First-principles data

Compound & System & Theory & Remark & Result \\
\hline
tricarbonyl(1,3-cyclohexadiene)ruthenium adsorbed on Ru(0001), with a quarter layer of O in hcp hollows (2×2) & coverage 0.99 per nm², intact & rev-vdW-DF2 & not checked against measurements & ΔE$_{ads}$ (negative means binding) -3.28 eV \\
vicinal 4H-SiC(0001) surface with bilayer steps and H termination & reaction CH4(g) + H* → CH3* + H2(g) (exchange with a surface group; the two bonds swap partners) at a surface C atom at a step's edge, 2.62 nm² cell & r²SCAN+rVV10 & - & C-C bond length of the newly formed bond in the product 1.56 Å \\
gas-phase dissociative electron attachment e⁻ + TiMeF2 → TiF2⁻ + CH3 & - & PBE0-D3(BJ)//ωB97X-D3(BJ) & not checked against measurements & thermochemical reaction threshold ΔE(0 K) 1.87 eV \\
reaction CHI$_{2}$(g) → CHI(g) + I(g) & - & B2GP-PLYP-D3(BJ)//ωB97X-D3(BJ) & not checked against measurements; a ground state's spin is unsure & BDE(0 K) 2.56 eV \\
amorphous InGaZnO$_{4}$ quenched at 3 K/ps & Zn atom (bonded to 5 O; 3.75 Å from the defect) at an O vacancy holding one H (charge -1; as H on metal; the missing O was bonded to 2 In, 1 Ga and 1 Zn; nearest metals Zn at 1.7 Å, Ga at 1.7 Å, In at 2.0 Å, In at 2.3 Å and Zn at 3.2 Å) & r²SCAN & such values missed their lab check; a learned potential made the glass; it may ionize in a larger cell; metals trap two of the electrons, and in HSE06 such forms are almost never as stable as charge +1; the sign means little, as η is near 1 & ⁶⁷Zn NMR quadrupolar coupling parameter C_Q -12.9 MHz; EFG tensor asymmetry 0.93 \\
densified SiO$_{2}$ glass & one He atom, at one cell's bottleneck, in a ring of 8 Si and 8 O atoms, centred 1.91 Å from the nearest atom of the undisturbed glass, closest contact He to O 2.16 Å & r²SCAN+rVV10 & the glass is a bond-switching model & length of the diffusive jump over the energy barrier 4.6 Å; largest net atomic displacement in the glass network on barrier crossing 0.2 Å; diffusion barrier of that individual hop from its less stable site, with coarser settings 0.34 eV; single-hop migration barrier from the deeper site (coarser settings) 0.48 eV \\
(10$\bar{1}$4) MgCl$_{2}$ & reaction Mg(NH3)* + NH3(g) → Mg(NH3)2* at a top Mg atom (originally bonded to 5 Cl), 1.56 nm² cell & rev-vdW-DF2//r²SCAN+rVV10 & not checked against measurements; a state may be metastable & ΔE of ligand uptake -0.66 eV \\
TiBr* → Ti* + Br* on the Si-terminated C49-TiSi$_{2}$(021) surface (a < c < b) & - & harmonic transition-state theory on r²SCAN+rVV10//rev-vdW-DF2 & the same calculation in rev-vdW-DF2 missed its lab check on barriers; the surface itself rearranges & log10 of the forward rate constant in s⁻¹ at 200 °C -0.1; log10 of the forward rate constant in s⁻¹ at 300 °C 2.0; log10 of the forward rate constant in s⁻¹ at 400 °C 3.5; log₁₀(k_−1/s⁻¹), reverse step, per site with θ = 1 for each reacting adsorbate, T = 300 °C 7.8 \\